First-principles data

| compound | case | functional | remark | result |
|---|---|---|---|---|
| CH3OH* → CH3O* + H* on Ru(0001) precovered with 5.9 C2H5/nm² | surface cell area 1.02 nm² | rev-vdW-DF2 | not checked against measurements | reaction energy (each species adsorbed separately) -0.29 eV |
| reaction Hf(CH3O)(MeCp)2(CH3)* → Hf(CH3O)(MeCp)2(CH2)* + H* on Hf/N-terminated HfN(100) | - | rev-vdW-DF2 | this method puts whole depositions too far uphill | reaction energy (each species adsorbed separately) 0.09 eV |
| amorphous SiO2 with 4.1 OH per nm² | reaction O-H* + O-As(NMe2)2* → (O)2As(NMe2)* + HNMe2 (later ligand exchange; following O-H* + As(NMe2)3 → O-As(NMe2)2* + HNMe2; the grafted As is bonded to one O of the surface), 1.45 nm² cell | HSE06-D3(BJ)//r2SCAN+rVV10 with a ωB97M-V cluster correction | not checked against measurements; one patch of a glass that a learned potential made | reaction energy (to the separated products) 0.51 eV; reaction energy (to the adsorbed products, before desorption) 0.26 eV; desorption energy of the gaseous product 0.25 eV |
| slab of Ge(111) whose top-layer atoms are each capped with one H | etch step H(g) → H (on the site's neighbour Ge), with the surface's Ge-Ge parted (the first reaction of H• near the Ge-Ge back bond of (*Ge)3GeH), 1.25 nm² surface cell | RPBE//r2SCAN+rVV10 | not checked against measurements | reaction energy (from the separated reactants to the product) -0.84 eV |
| reaction Al(N(CH3)2)3Cl* → Al(N(CH3)2)3* + Cl* on Al/Cu-terminated θ-CuAl2(101) | - | RPBE//rev-vdW-DF2 | this method puts whole depositions too far uphill; the surface itself rearranges | reaction energy (each species adsorbed separately) -0.35 eV |
| conversion of surface-bound CH3CH2OH to surface-bound CH3CH2O and one H adatom on Rh(111) with acac preadsorbed at an areal density of 1.9 nm⁻² | 1.57 nm² cell, acac: acetylacetonate | RPBE//rev-vdW-DF2 | not checked against measurements | reaction energy (each species adsorbed separately) 0.42 eV |
| otherwise Cl-terminated Si(001)-(2×1) | reaction F* + H* → HF(g) (recombinative desorption) at the two atoms of one dimer (Ge-F and Ge-H), 2.36 nm² supercell | HSE06-D3(BJ)//r2SCAN+rVV10 | not checked against measurements | reaction energy (to the separated products) 1.62 eV; reaction energy (to the adsorbed products, before desorption) 1.32 eV; desorption energy of the gaseous product 0.30 eV |
| Si(100)-(2×1), with one I on each dimer atom | etch step (*Si)2(*SiI)SiI + F2(g) → (*Si)2SiIF + *SiIF (F2 breaking the Si-Si dimer bond), 1.18 nm² cell | RPBE//r2SCAN+rVV10 | not checked against measurements; includes the strain of a crowded layer | reaction energy (from the separated reactants to the product, at the best site found) -5.74 eV |
| vitreous LaAlO3 | reaction La-O + CH3OH → La-OCH3 + H-O of one molecule with one La-O bond, at one typical 2.68 Å bond of the attacked LaO6 unit, leaving-group O attached to 1 Al and 3 La, its other bonds at 92°, 100° and 141° to this one | r2SCAN on r2SCAN+rVV10 geometries | the same calculation in r2SCAN+rVV10 missed its lab check on reaction energies; a learned potential made the glass; other bonds change too; the search is unsure in glasses with a metal; the attacked bond doesn't fully break | reaction energy (from the free gas and the empty glass, negative if favourable) 2.04 eV |
| hydroxylated rutile SnO2(110) (4.7 terminal OH nm⁻², 4.7 bridging OH nm⁻²) | reaction O-ZnMe* + H2O → O-Zn(OH)* + CH4 (co-reactant's ligand exchange; following O-H* + ZnMe2 → O-ZnMe* + CH4; the grafted Zn is bonded to one O and one OH of the surface), 1.29 nm² surface cell | r2SCAN+rVV10 | not checked against measurements; other bonds change too; sensitive to the slab's thickness | reaction energy (from the separated reactants to the separated products) -0.93 eV; reaction energy (from the separated reactants to the adsorbed products, before desorption) -1.24 eV; desorption energy of the gaseous product 0.31 eV |
| Co(0001) clean surface | reaction F* + H* → HF (ligand's removal by adsorbed hydrogen; following HF → F* + H*), 0.84 nm² surface cell | r2SCAN+rVV10 | not checked against measurements | reaction energy (to the separated products) 1.50 eV; reaction energy (to the adsorbed products, before desorption) 1.26 eV; desorption energy of the gaseous product 0.24 eV |
| SiH3Cl* → SiH3* + Cl* on Co/Si-terminated CoSi(100) with 3.4 preadsorbed CO per nm² | surface cell area 1.17 nm² | rev-vdW-DF2 | not checked against measurements; it may split as it lands | reaction energy (each species adsorbed separately) -0.14 eV |
| otherwise unpassivated GaN(10-10) surface | reaction H* + H* → H2(g) (recombinative desorption) at two bonded surface atoms (B-H and N-H), 1.32 nm² surface cell | rev-vdW-DF2//r2SCAN+rVV10 | not checked against measurements | reaction energy (to the separated products) 0.67 eV; reaction energy (to the adsorbed products, before desorption) 0.59 eV; desorption energy of the gaseous product 0.08 eV |
| SiH3SiH(ads) → SiH3(ads) + SiH(ads) on mixed-terminated (Si/Ti) Ti5Si3(0001) | - | rev-vdW-DF2 | not checked against measurements; the program warned about an electronic state | reaction energy (each species adsorbed separately) -1.13 eV |
| reaction SiH2SiH2* → 2 SiH2* on Sc/Si-terminated ScSi(010) (axes c < a < b) | - | optB88-vdW//rev-vdW-DF2 | not checked against measurements | reaction energy (each species adsorbed separately) 0.18 eV |
| step in which adsorbed Mo(CH2CHCHCH2)3 and adsorbed O react to give adsorbed Mo(CH2CHCHCH2)2 and adsorbed CH2CHCH(CH2)O on Mo(110) | - | r2SCAN+rVV10//rev-vdW-DF2 | this method puts whole depositions too far uphill | reaction energy (each species adsorbed separately) 1.46 eV |
| fluorinated β-Ga2O3(010), with 11.6 F per nm² | ligand transfer F* + CCl4 → Cl* + CFCl3, which hands Cl to a top Ga atom (originally bonded to 3 F and 2 O), 1.37 nm² cell | ωB97M-V//r2SCAN+rVV10 | not checked against measurements; the ligand ends on another atom; the surface is metastable, as it has a lower form | reaction energy (from the most strongly bound state found to the separated products) 0.61 eV |
| Ir(acac)(CO)2* dissociation on Ir(100) (forming Ir(CO)2* + acac*) | acac: acetylacetonate | RPBE//rev-vdW-DF2 | this method puts whole depositions too far uphill | reaction energy (each species adsorbed separately) -0.71 eV |
| CHNH* dissociating to HCN* + H* on Al/Cu-terminated η2-CuAl(001) (b < c < a) | - | RPBE//rev-vdW-DF2 | not checked against measurements | reaction energy (each species adsorbed separately) 0.70 eV |
| vitreous ZrO2 | reaction Zr-O + CH3OH → Zr-OCH3 + H-O of one molecule with one Zr-O bond, one typical site with d(Zr–O) = 2.38 Å, CN(attacked Zr) = 6 O, CN(leaving O) = 4 Zr, ∠Zr–O–Zr = 86°, 92° and 92° to this bond | r2SCAN+rVV10 | this method missed its lab check on reaction energies; a learned potential made the glass; other bonds change too; the search is unsure in glasses with a metal; the molecule splits at another bond first | reaction energy (from the free gas and the empty glass, negative if favourable) 2.17 eV |
| the reaction MoOCl4* + SiCl3* → MoOCl3* + SiCl4* on Mo/Si-terminated tetragonal MoSi2(110) | - | r2SCAN+rVV10//rev-vdW-DF2 | this method puts whole depositions too far uphill | reaction energy (each species adsorbed separately) -0.31 eV |
| InP (110) surface, no adsorbates | etch step SF6(g) → 2 F (each on 1 In) + SF4 (near the surface, with no covalent bond to it) (SF6 breaking its S-F bond), 1.47 nm² surface cell | rev-vdW-DF2//r2SCAN+rVV10 | not checked against measurements; its electronic state is in doubt | reaction energy (from the separated reactants to the product) -1.08 eV |
| the reaction CHC(C)O* → CCO* + CH* on Al/Ru-terminated RuAl(110) | - | optB88-vdW//rev-vdW-DF2 | not checked against measurements | reaction energy (each species adsorbed separately) -0.82 eV |
| Ta(110) with a terrace Br coverage of 0.8 nm⁻² | etch step *TaBr + *Br → TaBr2(g) (the Ta is an adatom, and takes Br from the terrace), 1.23 nm² surface cell | rev-vdW-DF2//r2SCAN+rVV10 | not checked against measurements; its electronic state is in doubt | reaction energy (to the adsorbed products, before desorption) 0.25 eV |
| the reaction CH3C(CH2)OH* → CH3C(CH)OH* + H* on Al-terminated NiAl(100) | - | optB88-vdW//rev-vdW-DF2 | not checked against measurements | reaction energy (each species adsorbed separately) 0.41 eV |
| reaction Ta(N(CH3)2)4(NH)* + H* → Ta(N(CH3)2)3(NH)* + HN(CH3)2* on N-terminated ε-TaN(10-11) | - | RPBE//rev-vdW-DF2 | this method puts whole depositions too far uphill | reaction energy (each species adsorbed separately) -1.78 eV |
| clean bixbyite Y2O3(111) | ligand transfer O* + BF3 → O-BF2* + F*, which hands F to a top Y atom (originally bonded to 5 O), 1.94 nm² surface cell | rev-vdW-DF2//r2SCAN+rVV10 | not checked against measurements; the ligand ends on another atom | reaction energy (from the separated reactants to the product) -2.69 eV |
| amorphous H12Si108 (a-Si:H, 10 at.% H) | reaction Si-Si + HBr → Si-Br + H-Si of one molecule with one Si-Si bond, Si bonded to 4 Si is attacked and Si bonded to 4 Si leaves, its back bonds at 89°, 111° and 134° to the one 2.33 Å bond chosen for a low TS | PBE0-D3(BJ) on r2SCAN+rVV10 geometries | the same calculation in r2SCAN+rVV10 missed its lab check on reaction energies; a learned potential made the glass; other bonds change too; some cells of the glass have a lower form; the attacked bond doesn't fully break | reaction energy (from the free gas and the empty glass, negative if favourable) -0.50 eV |
| the reaction [CH3][N]1[SiH]2[N]([CH3])[C]12[CH3]* → cyclo[C(CH3)N(CH3)SiHN(CH3)]* on Ni(111) | - | optB88-vdW//rev-vdW-DF2 | not checked against measurements | reaction energy (each species adsorbed separately) 0.61 eV |
| vitreous Ta2O5 | reaction Ta-O + H2S → Ta-SH + H-O of one molecule with one Ta-O bond, for one representative 2.02 Å Ta–O bond, attacked Ta coordinated by 6 O, leaving O by 2 Ta, Ta–O–Ta angle 167° | r2SCAN+rVV10 | this method missed its lab check on reaction energies; a learned potential made the glass; other bonds change too; the search is unsure in glasses with a metal; the attacked bond doesn't fully break | reaction energy (from the free gas and the empty glass, negative if favourable) 0.88 eV |
| the reaction SiH2I2* → SiH2I* + I* on Si-terminated C54-TiSi2(111) precovered with 8.8 Si per nm² | 1.36 nm² cell | RPBE//rev-vdW-DF2 | not checked against measurements | reaction energy (each species adsorbed separately) -0.68 eV |
| the reaction Ni(PF3)4* → Ni(PF3)3* + PF3* on Al-terminated Ni2Al3(10-11) | - | RPBE//rev-vdW-DF2 | this method puts whole depositions too far uphill; an adsorbate has partly split | reaction energy (each species adsorbed separately) -1.64 eV |